Relaxed structures from a DFT study of interstitial O near the interface of amorphous HfO2 on amorphous Al2O3

They can include metastable forms and reference structures, such as a clean host or a free molecule. Learned potentials proposed many of the starting structures, and made any amorphous part.

A periodic cell (Al52Hf40O159), relaxed in HSE06:
251
Lattice="11 0 0 0 11 0 0 0 23.3476" pbc="T T T"
Al 3.341 7.179 0.012
O 0.783 4.537 0.141
Hf 0.072 6.575 0.228
Hf 1.21 9.519 0.345
Hf 4.722 2.324 0.448
O 2.425 0.188 0.536
O 9.697 3.098 0.5
O 3.789 5.47 0.526
O 7.183 7.292 0.576
Hf 8.198 1.864 0.781
Hf 4.549 10.014 0.953
O 10.114 8.278 1.134
Hf 8.104 8.957 1.053
O 1.777 7.617 1.154
O 4.451 7.835 1.329
O 8.652 0.019 1.494
O 7.464 5.016 1.561
O 1.029 1.966 1.688
O 6.377 9.88 1.701
Hf 5.349 5.833 1.888
O 4.413 1.169 1.998
O 5.076 3.779 1.985
O 10.206 5.673 1.99
Hf 0.111 3.8 2.141
O 0.935 9.849 2.361
O 7.073 1.784 2.583
O 3.475 9.945 2.632
Hf 2.394 0.738 2.76
Hf 2.896 8.021 3.048
O 1.658 4.438 3.068
Hf 10.684 8.345 3.149
O 8.441 9.012 3.136
Hf 8.447 5.272 3.276
O 3.91 6.306 3.343
Hf 7.481 10.941 3.309
O 9.575 3.52 3.496
O 6.622 6.49 3.524
Hf 5.324 2.658 3.7
O 1.189 7.193 3.698
O 3.524 1.842 4.153
O 9.424 6.948 4.184
O 7.141 3.996 4.311
O 9.064 0.691 4.395
O 5.969 9.831 4.389
O 1.305 0.871 4.452
Hf 2.608 5.175 4.635
O 4.546 4.268 4.655
Hf 7.558 7.932 4.77
O 3.156 8.568 4.94
O 10.739 9.2 4.939
Hf 8.429 2.567 5.053
O 6.487 1.616 5.168
O 7.134 9.988 5.251
Hf 10.782 0.136 5.466
O 1.926 3.517 5.588
Hf 5.695 5.652 5.657
O 7.724 6.086 5.819
O 5.815 7.728 5.871
O 4.18 0.253 6.109
Hf 2.639 1.633 6.11
O 9.998 5.016 6.098
O 1.282 6.011 6.06
Hf 10.473 7.136 6.107
Hf 4.489 9.254 6.126
O 10.304 2.112 6.217
O 8.722 8.443 6.338
O 3.796 6.011 6.422
O 1.409 0.01 6.828
O 8.079 3.134 6.942
O 4.333 2.796 7.032
Hf 0.593 4.077 7.002
Hf 5.651 1.226 7.216
O 0.86 8.202 7.299
O 9.866 10.633 7.367
O 6.223 5.003 7.507
Hf 8.395 5.069 7.508
Hf 7.874 9.796 7.515
O 7.694 0.785 7.595
Hf 2.449 6.932 7.677
O 5.822 10.097 7.733
O 1.597 2.4 7.839
O 9.679 6.757 7.917
O 3.607 8.679 7.889
Hf 9.395 1.774 8.101
O 10.044 3.789 8.439
O 1.535 5.241 8.382
Hf 0.601 9.944 8.351
O 3.857 0.77 8.7
Hf 4.872 4.011 8.656
O 5.985 2.342 8.96
O 4.108 5.882 9.334
O 8.318 9.167 9.311
O 10.963 0.787 9.369
Hf 4.264 9.913 9.46
Hf 2.204 1.638 9.62
O 8.316 5.447 9.557
O 3.178 3.486 9.706
O 2.087 10.318 9.747
O 2.099 7.255 9.883
Hf 9.394 7.302 9.862
O 10.928 8.693 9.901
O 8.864 2.162 10.015
O 5.767 8.443 10.04
Hf 2.171 5.214 10.294
Hf 9.563 4.042 10.533
O 5.819 10.923 10.479
O 0.76 3.796 10.575
O 5.598 3.972 10.817
Hf 5.569 1.875 10.902
Hf 4.561 7.094 10.893
O 10.476 6.038 11.026
Hf 7.246 9.588 11.057
O 3.581 8.879 11.207
Hf 10.185 0.837 11.307
O 3.688 1.475 11.263
Hf 1.472 8.847 11.312
O 8.362 7.863 11.503
O 1.264 1.448 11.589
O 8.242 0.251 11.769
O 3.186 5.96 12.006
O 6.147 6.467 12.038
O 10.149 2.693 12.126
O 8.24 4.416 12.072
Al 6.514 4.721 12.076
O 10.982 10.101 12.107
Al 0.85 3.172 12.237
Al 2.718 1.206 12.745
O 6.465 2.07 12.707
Al 10.72 6.26 12.778
O 1.089 7.435 12.827
Al 7.479 7.317 12.982
O 6.817 9.075 12.991
O 0.621 4.768 13.114
O 2.12 10.471 13.238
Al 8.114 1.314 13.33
O 2.219 2.906 13.366
O 9.05 6.327 13.577
Al 2.714 6.617 13.625
O 4.242 0.648 13.654
O 9.821 0.721 13.677
O 6.569 4.576 13.868
Al 0.336 10.658 13.873
Al 8.358 4.524 13.984
O 3.522 8.197 14.003
Al 5.624 1.537 14.204
O 8.62 2.789 14.304
Al 3.567 10.024 14.27
O 7.013 0.455 14.524
O 4.359 5.863 14.481
Al 1.504 4.086 14.679
O 6.74 7.301 14.742
Al 6.821 9.688 14.658
O 0.855 1.194 14.894
Al 10.213 2.104 14.91
Al 4.877 7.527 15.017
Al 5.369 4.607 15.134
O 1.936 5.837 15.07
O 10.814 9.625 15.21
O 10.819 3.799 15.349
O 5.164 9.497 15.292
O 5.218 2.793 15.4
O 8.22 9.164 15.609
O 8.417 5.191 15.8
O 3.075 10.825 15.785
Al 8.204 7.287 15.877
Al 2.185 1.35 16.037
O 2.393 3.199 15.986
O 9.975 7.068 16.205
O 9.642 1.2 16.317
Al 9.316 10.404 16.341
Al 10.239 5.176 16.436
Al 0.047 8.445 16.502
O 4.306 7.34 16.681
Al 2.266 6.255 16.804
O 5.845 4.888 16.878
Al 4.346 10.314 17
O 1.619 7.92 17.148
Al 5.509 2.4 17.168
Al 7.627 4.667 17.334
O 0.722 5.5 17.35
O 5.313 0.726 17.36
O 7.248 2.854 17.367
O 7.361 7.162 17.477
Al 8.511 1.652 17.555
O 10.346 9.695 17.625
O 8.01 10.977 17.594
O 2.488 1.556 17.743
Al 2.538 3.393 17.776
Al 5.62 7.625 17.799
O 9.592 4.382 17.94
O 3.188 5.178 17.888
O 5.523 9.339 18.014
O 2.961 10.077 18.197
O 4.405 3.175 18.407
Al 4.896 4.992 18.442
Al 2.123 8.662 18.678
Al 6.857 10.273 18.679
O 1.179 3.548 18.952
Al 0.165 5.047 19.028
O 9.139 2.056 19.12
O 7.627 5.137 19.07
Al 2.697 0.517 19.243
O 5.319 6.593 19.162
Al 10.706 10.388 19.218
Al 8.018 6.989 19.258
O 9.736 6.891 19.502
O 7.648 8.883 19.485
O 0.87 0.641 19.554
Al 8.829 3.844 19.576
O 0.684 8.996 19.659
O 3.064 7.939 19.947
O 1.13 6.261 19.958
O 6.714 0.441 20.087
Al 1.019 2.312 20.201
O 5.359 4.455 20.25
O 2.769 2.002 20.281
Al 3.987 3.23 20.379
Al 0.017 7.564 20.442
O 9.466 10.798 20.373
Al 8.276 1.287 20.516
O 10.278 4.228 20.541
O 3.798 10.659 20.524
O 7.848 3.046 20.845
Al 2.705 6.33 20.775
Al 5.741 6.11 20.959
O 7.274 7.013 20.981
O 3.001 4.554 21.117
Al 3.997 8.91 21.136
Al 5.29 0.338 21.245
Al 7.26 8.752 21.194
O 5.086 2.271 21.404
O 5.677 9.404 21.545
Al 6.4 3.51 21.622
O 4.345 6.989 21.705
O 0.513 2.433 21.915
O 0.087 8.092 22.149
Al 9.573 10.649 22.113
O 8.503 1.028 22.297
Al 10.403 3.892 22.346
O 6.424 5.119 22.371
O 1.969 6.37 22.424
O 8.415 9.339 22.408
O 9.466 5.554 22.712
O 3.145 8.99 22.78
Al 2.536 4.593 22.891
O 0.095 10.963 22.885
O 5.158 0.439 23.017
O 2.857 2.834 23.233
Al 1.384 1.589 23.294
O 6.644 2.754 23.286
Al 7.792 5.753 23.299

A periodic cell (Al52Hf40O159), relaxed in HSE06:
251
Lattice="11 0 0 0 11 0 0 0 23.3476" pbc="T T T"
Al 7.718 5.709 0.018
O 0.774 4.604 0.118
Hf 10.953 6.635 0.202
O 2.429 0.448 0.365
Hf 4.79 2.29 0.453
Hf 1.306 9.765 0.544
O 9.74 3.021 0.56
O 3.84 5.578 0.554
O 6.925 7.207 0.659
Hf 8.219 1.782 0.795
Hf 4.543 10.077 1.029
O 9.759 8.055 1.198
Hf 7.939 8.914 1.158
O 1.382 7.807 1.381
O 4.377 7.897 1.38
O 8.493 10.918 1.482
O 7.445 4.999 1.644
O 1.128 2.119 1.696
Hf 5.413 5.867 1.907
O 4.413 1.058 1.982
O 5.084 3.742 1.957
O 10.157 5.639 2.042
O 6.219 9.815 2.049
Hf 0.075 3.865 2.183
O 2.925 9.942 2.244
O 0.457 10.137 2.331
O 7.067 1.753 2.581
Hf 2.385 0.901 2.763
Hf 2.905 7.986 3.026
Hf 10.712 8.36 3.042
O 1.638 4.509 3.098
O 8.405 9.059 3.227
O 3.906 6.3 3.345
Hf 8.462 5.289 3.369
O 9.579 3.509 3.546
Hf 7.425 10.931 3.49
O 6.623 6.505 3.563
Hf 5.411 2.697 3.699
O 1.238 7.287 3.89
O 3.595 1.867 4.137
O 4.412 9.09 4.122
O 9.473 6.985 4.158
O 7.127 3.952 4.346
O 9.082 0.634 4.42
O 1.37 0.923 4.468
O 4.582 4.278 4.636
Hf 2.662 5.16 4.654
Hf 7.609 7.929 4.82
O 3.17 8.876 4.901
O 10.784 9.173 4.922
O 6.562 1.528 5.097
Hf 8.494 2.537 5.069
O 6.843 9.859 5.259
Hf 10.85 0.094 5.428
O 1.992 3.5 5.596
Hf 5.774 5.595 5.668
O 7.824 5.991 5.718
O 10.106 5.008 6.043
Hf 10.633 7.169 6.014
O 5.905 7.619 5.982
O 4.285 0.289 6.116
Hf 2.707 1.627 6.128
O 1.383 5.988 6.107
O 10.346 2.082 6.187
Hf 4.815 9.317 6.161
O 8.803 8.403 6.337
O 3.86 6.018 6.406
O 1.47 0.011 6.804
O 8.135 3.15 6.927
O 4.439 2.836 7.025
Hf 0.674 4.107 7.012
Hf 5.728 1.263 7.23
O 1.006 8.217 7.266
O 9.941 10.614 7.331
Hf 7.955 9.818 7.414
O 7.782 0.809 7.512
O 6.324 5.015 7.523
Hf 8.514 5.084 7.463
Hf 2.577 6.936 7.712
O 1.657 2.401 7.837
O 3.731 8.697 7.844
O 5.902 10.142 7.786
O 9.819 6.75 7.862
Hf 9.482 1.768 8.078
Hf 0.674 9.936 8.332
O 10.114 3.788 8.41
O 1.581 5.275 8.417
O 3.912 0.807 8.701
Hf 4.968 4.032 8.677
O 6.067 2.339 8.972
O 8.357 9.158 9.236
O 4.163 5.888 9.309
O 0.008 0.777 9.352
O 8.396 5.462 9.509
Hf 4.298 9.933 9.452
Hf 2.24 1.654 9.633
O 3.248 3.489 9.696
O 2.141 10.334 9.727
Hf 9.463 7.306 9.799
O 2.254 7.277 9.925
O 0.014 8.674 9.875
O 8.926 2.167 9.983
O 5.785 8.449 10.026
Hf 2.229 5.189 10.303
Hf 9.602 4.048 10.511
O 5.847 10.922 10.483
O 0.827 3.754 10.557
O 5.633 3.969 10.8
Hf 5.581 1.865 10.9
Hf 4.542 7.134 10.881
O 10.535 6.024 10.988
Hf 7.291 9.57 10.997
O 3.625 8.943 11.239
Hf 10.202 0.845 11.291
O 3.7 1.474 11.278
Hf 1.518 8.873 11.338
O 8.406 7.847 11.444
O 1.28 1.427 11.595
O 8.263 0.254 11.729
O 8.253 4.412 12.03
Al 6.529 4.745 12.05
O 3.229 5.932 12.013
O 6.16 6.483 12.006
O 10.174 2.703 12.111
O 10.988 10.093 12.087
Al 0.876 3.16 12.233
O 6.46 2.038 12.703
Al 10.747 6.251 12.746
Al 2.725 1.186 12.756
O 1.115 7.427 12.806
Al 7.513 7.317 12.934
O 6.88 9.072 12.95
O 0.655 4.763 13.093
O 2.118 10.438 13.228
Al 8.11 1.286 13.309
O 2.229 2.886 13.374
O 9.071 6.31 13.538
Al 2.733 6.584 13.625
O 4.229 0.625 13.678
O 9.826 0.712 13.65
O 6.579 4.571 13.834
Al 8.368 4.509 13.949
Al 0.33 10.64 13.862
O 3.521 8.172 13.996
Al 5.626 1.503 14.206
O 8.617 2.772 14.272
Al 3.565 9.993 14.277
O 7.021 0.422 14.507
O 4.368 5.847 14.477
Al 6.828 9.652 14.631
Al 1.509 4.062 14.68
O 6.749 7.301 14.706
O 0.849 1.169 14.89
Al 10.205 2.085 14.893
Al 4.884 7.514 15.007
Al 5.381 4.586 15.106
O 1.939 5.813 15.07
O 10.802 9.605 15.198
O 10.812 3.782 15.32
O 5.169 9.471 15.268
O 5.223 2.783 15.372
O 8.215 9.142 15.61
O 8.404 5.168 15.774
O 3.04 10.769 15.798
Al 8.191 7.268 15.862
O 2.379 3.166 15.995
Al 2.167 1.315 16.05
O 9.961 7.047 16.184
O 9.618 1.178 16.298
Al 9.306 10.383 16.336
Al 10.216 5.146 16.416
Al 0.03 8.426 16.492
O 4.304 7.335 16.671
Al 2.236 6.231 16.805
O 5.836 4.845 16.859
Al 4.317 10.296 17.019
Al 5.483 2.391 17.148
O 1.6 7.901 17.155
O 5.267 0.721 17.297
Al 7.621 4.605 17.306
O 0.688 5.478 17.338
O 7.232 2.806 17.36
O 7.334 7.131 17.454
Al 8.502 1.617 17.555
O 10.348 9.687 17.62
O 8.002 10.941 17.596
O 2.438 1.534 17.763
Al 2.514 3.372 17.787
Al 5.604 7.61 17.797
O 9.552 4.304 17.9
O 3.165 5.163 17.883
O 5.511 9.329 18.032
O 2.934 10.074 18.239
O 4.378 3.154 18.394
Al 4.875 4.957 18.421
Al 2.075 8.66 18.686
Al 6.88 10.216 18.697
O 1.136 3.544 18.946
Al 0.108 5.044 19.012
O 7.591 5.07 19.045
O 9.147 1.995 19.125
O 5.304 6.556 19.149
Al 7.996 6.906 19.213
Al 10.671 10.362 19.242
Al 2.654 0.533 19.274
O 9.735 6.721 19.327
O 7.665 8.805 19.472
O 0.825 0.629 19.598
Al 8.805 3.785 19.562
O 0.618 8.939 19.663
O 1.107 6.224 19.971
O 3.021 7.965 19.972
O 6.702 0.425 20.067
Al 0.95 2.326 20.21
O 2.712 2.044 20.305
O 5.33 4.415 20.255
Al 10.91 7.473 20.348
O 9.385 10.697 20.37
Al 8.277 1.233 20.524
Al 3.932 3.259 20.454
O 10.243 4.172 20.55
O 3.764 10.716 20.554
O 7.814 2.986 20.822
Al 2.654 6.383 20.805
Al 5.733 6.066 20.938
O 7.281 6.938 20.956
Al 3.957 8.972 21.119
Al 5.308 0.31 21.244
O 2.979 4.635 21.174
Al 7.218 8.671 21.172
O 5.654 9.39 21.419
O 5.039 2.261 21.474
Al 6.395 3.477 21.624
O 4.385 7.015 21.673
O 0.521 2.451 21.955
O 10.696 7.824 22.021
Al 9.458 10.48 22.116
O 8.52 0.97 22.298
Al 10.36 3.888 22.388
O 6.384 5.077 22.38
O 2.011 6.551 22.518
O 8.219 9.274 22.487
O 9.363 5.44 22.785
O 3.206 9.039 22.82
O 10.994 10.621 22.808
O 5.295 0.366 23.037
Al 2.554 4.751 22.953
Al 1.559 1.92 23.301
O 6.689 2.727 23.291
O 2.979 3.028 23.27
Al 3.529 7.249 23.271

A periodic cell (Al52Hf40O159, charge -1, net moment 1 μB), relaxed in HSE06:
251
Lattice="11 0 0 0 11 0 0 0 23.3476" pbc="T T T"
O 0.749 4.518 0.126
Al 3.426 7.153 0.09
Hf 0.012 6.547 0.224
Hf 1.207 9.524 0.291
Hf 4.715 2.252 0.422
O 2.461 0.165 0.532
O 9.672 3.029 0.518
O 3.815 5.467 0.622
O 7.013 7.218 0.628
Hf 8.2 1.74 0.823
Hf 4.479 10.045 1.042
O 8.897 10.833 0.976
Hf 8.031 8.939 1.142
O 1.405 7.678 1.229
O 9.864 8.041 1.297
O 4.417 7.834 1.49
O 0.973 1.911 1.614
O 7.547 4.973 1.589
O 6.34 10.027 1.72
Hf 5.534 5.79 1.849
O 5.133 3.698 1.944
O 4.414 1.075 1.998
Hf 0.092 3.722 2.113
O 10.284 5.593 2.063
O 0.748 9.973 2.22
Hf 2.261 0.715 2.729
O 7.167 1.579 2.655
O 3.268 9.883 2.733
O 1.729 4.334 2.959
Hf 0.111 8.129 2.986
O 8.105 9.104 3.243
Hf 8.545 5.275 3.358
O 9.575 3.429 3.502
O 6.788 6.485 3.458
Hf 5.287 2.568 3.641
O 4.304 6.196 3.566
O 1.748 7.12 3.645
Hf 3.497 8.03 3.577
Hf 7.024 10.779 3.68
O 5.129 9.523 4.05
O 3.465 1.721 4.112
O 9.613 7.016 4.101
O 7.074 3.909 4.272
O 1.178 0.859 4.386
O 8.873 0.416 4.484
Hf 2.64 5.081 4.51
O 4.505 4.077 4.623
Hf 7.668 7.889 4.834
O 0.035 9.041 4.804
Hf 8.421 2.396 4.949
O 6.397 1.435 5.097
Hf 5.819 5.487 5.438
Hf 10.736 10.97 5.398
O 1.882 3.489 5.515
O 7.908 5.93 5.582
O 3.3 8.127 5.578
O 6.874 9.781 5.554
O 5.881 7.509 5.818
Hf 2.591 1.584 6.044
O 1.46 6.042 5.96
O 10.245 1.948 6.062
O 10.183 5.085 6.077
Hf 10.619 7.188 6.097
O 4.14 0.181 6.206
O 8.905 8.478 6.284
Hf 4.815 9.285 6.277
O 3.969 5.567 6.626
O 8.183 3.134 6.79
O 1.386 10.984 6.754
O 4.262 2.729 6.883
Hf 0.739 4.185 7.02
Hf 5.601 1.249 7.316
O 6.392 4.984 7.349
O 0.972 8.207 7.33
Hf 8.516 5.046 7.424
Hf 7.947 9.861 7.436
O 9.909 10.62 7.371
Hf 2.703 7.026 7.483
O 7.711 0.841 7.582
O 1.604 2.412 7.8
O 9.714 6.791 7.871
O 5.871 10.15 7.894
Hf 9.466 1.789 8.008
O 3.793 8.693 8.035
Hf 4.734 4.221 8.259
O 1.617 5.428 8.339
O 10.123 3.802 8.352
Hf 0.678 9.957 8.366
O 3.963 0.893 8.803
O 5.943 2.603 8.818
O 0.005 0.82 9.339
O 4.132 5.994 9.283
O 8.306 9.157 9.256
O 8.37 5.451 9.477
Hf 2.204 1.746 9.649
O 3.268 3.554 9.588
Hf 4.316 10.007 9.574
O 2.137 10.393 9.741
Hf 9.419 7.339 9.819
O 8.901 2.21 9.929
O 10.966 8.717 9.89
O 2.203 7.339 10.06
O 5.77 8.523 10.128
Hf 2.241 5.284 10.252
O 5.873 0.055 10.518
O 0.875 3.793 10.527
Hf 9.555 4.072 10.49
Hf 5.463 2.082 10.757
O 5.534 4.076 10.921
Hf 4.516 7.174 10.911
O 10.499 6.044 10.992
Hf 7.279 9.651 11.025
Hf 10.201 0.875 11.27
O 3.634 1.577 11.29
O 3.613 8.999 11.314
Hf 1.505 8.89 11.361
O 8.392 7.894 11.47
O 1.246 1.469 11.601
O 8.29 0.298 11.731
O 8.24 4.477 12.033
O 3.209 5.943 12.032
O 10.155 2.751 12.064
Al 6.51 4.809 12.093
O 6.137 6.552 12.056
O 10.96 10.128 12.102
Al 0.856 3.22 12.218
O 6.43 2.075 12.612
Al 10.723 6.285 12.748
Al 2.69 1.23 12.765
O 1.089 7.457 12.845
Al 7.496 7.38 12.958
O 6.883 9.136 12.981
O 0.607 4.791 13.114
O 2.086 10.479 13.245
Al 8.087 1.358 13.266
O 2.184 2.922 13.387
O 9.059 6.363 13.564
Al 2.715 6.61 13.641
O 4.192 0.67 13.677
O 9.813 0.771 13.653
O 6.587 4.623 13.872
Al 0.297 10.68 13.873
Al 8.371 4.567 13.958
O 3.502 8.203 14.022
Al 5.604 1.573 14.118
O 8.616 2.828 14.254
Al 3.543 10.033 14.273
O 6.996 0.503 14.482
O 4.354 5.882 14.494
Al 6.82 9.737 14.646
Al 1.484 4.085 14.692
O 6.739 7.337 14.731
O 0.829 1.202 14.912
Al 10.184 2.12 14.902
Al 4.879 7.551 15.018
Al 5.37 4.623 15.118
O 1.923 5.833 15.092
O 10.79 9.655 15.241
O 5.16 9.519 15.275
O 5.215 2.816 15.353
O 10.802 3.813 15.361
O 8.199 9.195 15.625
O 8.412 5.21 15.795
O 3.028 10.793 15.803
Al 8.188 7.313 15.875
O 2.372 3.192 16.005
Al 2.158 1.337 16.055
O 9.957 7.093 16.225
O 9.591 1.209 16.299
Al 10.217 5.187 16.449
Al 9.309 10.413 16.365
Al 0.029 8.47 16.538
O 4.307 7.363 16.686
Al 2.229 6.255 16.826
O 5.824 4.882 16.873
Al 4.329 10.31 16.998
Al 5.48 2.413 17.126
O 1.6 7.925 17.185
O 5.258 0.746 17.307
Al 7.608 4.66 17.314
O 7.225 2.849 17.358
O 0.682 5.524 17.392
O 7.345 7.154 17.474
Al 8.479 1.644 17.554
O 7.992 10.967 17.615
O 10.328 9.715 17.674
O 2.44 1.545 17.765
Al 2.52 3.385 17.793
Al 5.611 7.625 17.811
O 9.559 4.357 17.932
O 3.162 5.185 17.901
O 5.521 9.345 18.019
O 2.961 10.063 18.231
O 4.38 3.173 18.395
Al 4.874 4.984 18.445
Al 2.102 8.662 18.719
Al 6.873 10.224 18.704
O 1.155 3.564 18.969
O 9.141 2.009 19.115
Al 0.116 5.061 19.068
O 7.595 5.117 19.052
O 5.302 6.586 19.174
Al 2.659 0.506 19.262
Al 8.003 6.941 19.253
Al 10.644 10.375 19.319
O 9.732 6.828 19.496
O 7.658 8.824 19.486
O 0.837 0.626 19.579
Al 8.791 3.806 19.554
O 0.652 8.973 19.695
O 3.021 7.914 20.004
O 6.68 0.413 20.07
O 1.085 6.227 20.074
Al 0.981 2.308 20.192
O 2.741 2.005 20.286
O 5.325 4.436 20.262
Al 3.957 3.231 20.42
Al 8.269 1.235 20.508
O 10.22 4.196 20.543
Al 10.967 7.553 20.474
O 9.427 10.749 20.512
O 3.729 10.637 20.579
O 7.778 3.011 20.777
Al 2.671 6.321 20.863
Al 5.722 6.071 20.974
O 7.264 6.948 20.989
Al 5.271 0.278 21.234
O 2.988 4.555 21.197
Al 7.252 8.691 21.194
Al 3.978 8.881 21.171
O 5.049 2.25 21.448
O 5.663 9.367 21.462
Al 6.398 3.453 21.66
O 4.354 6.97 21.753
O 0.497 2.44 21.902
O 0.016 8.073 22.182
O 8.41 1.087 22.263
Al 10.362 3.849 22.351
O 6.387 5.064 22.414
O 8.339 9.22 22.441
Al 9.432 10.658 22.381
O 2.006 6.401 22.548
O 9.41 5.491 22.723
O 0.155 10.977 22.776
O 3.174 8.934 22.867
O 5.11 0.353 23.003
Al 2.536 4.585 22.977
Al 1.346 1.524 23.232
O 6.648 2.678 23.319
O 2.848 2.815 23.267
Al 7.767 5.736 23.314
